| Formula | Symmetry | System | Theory | Remark | Substitution energy [eV] |
|---|---|---|---|---|---|
| RuTa3 | #223 | point defect Pd_Ru, sublattice concentration 1/8 | PBEsol | - | 0.18 |
| SrTcO3 | C2/m | Ga substituting for Tc, 1 in 6 | r2SCAN+D3(BJ) | - | 1.72 |
| Na2AgPbCl6 | R3 | Mg substituting for Na (site 1 of 2), 1 in 8 | HSE06 | doubtful: it includes the strain energy of another functional's geometry | -2.09 |
| ScSiGeTaO8 | #119 | point defect Nb_Ta, sublattice concentration 1/4 | optB88-vdW | doubtful: it includes the strain energy of another functional's geometry | 0.79 |
| Cd4S3Se | #12 | point defect Cl_S (site 2 of 2), sublattice concentration 1/12 | r2SCAN | - | -0.64 |
| Y5Ge3 | #193 | point defect Al_Ge, sublattice concentration 1/12 | HSE06 | - | 1.45 |
| TiPt2Se3Te3 | P3m1 | Cl substituting for Te (site 3 of 3), 1 in 12 | SevenNet-l3i5 (machine-learned potential) | doubtful: it includes the strain energy of another functional's geometry | 0.27 |
| Zn5HgSe6 | #1 | point defect Cu_Zn (site 1 of 5), sublattice concentration 1/20 | PBEsol+D3 | doubtful: it includes the strain energy of another functional's geometry | 1.64 |
| FeF3 | #141 | point defect Ru_Fe, sublattice concentration 1/8 | PBEsol | - | 2.30 |
| Sr4OCl6 | P63mc | Pb substituting for Sr (10-fold site), 1 in 16 | HSE06 | - | 4.08 |
| Zn4Cd4S5Te3 | #156 | point defect Se_S (site 5 of 5), sublattice concentration 1/15 | LDA | doubtful: it includes the strain energy of another functional's geometry | 0.16 |
| ZnHgTe2 | #156 | point defect Sb_Te (next to 4 Hg), sublattice concentration 1/16 | vdW-DF2 | - | 0.63 |
| 211 MAX phase AlV2C | - | point defect Mo_Al, sublattice concentration 1/8 | LDA | doubtful: it includes the strain energy of another functional's geometry | 1.35 |
| SbAsS3 | #62 | point defect Hg_Sb, sublattice concentration 1/8 | r2SCAN+D3(BJ) | doubtful: the cells may differ in a second way, such as a distortion that only some of them made, so their differences needn't come from the stated change | 1.13 |
| SnGa2MgAs4 | #121 | point defect Tl_Ga, sublattice concentration 1/8 | r2SCAN+D3(BJ) | doubtful: it includes the strain energy of another functional's geometry | 1.06 |
| Ni4Co2FeMn | #115 | point defect Au_Ni (next to 4 Co, 2 Fe, 2 Mn and 4 Ni), sublattice concentration 1/16 | SevenNet-0 (machine-learned potential) | - | 0.84 |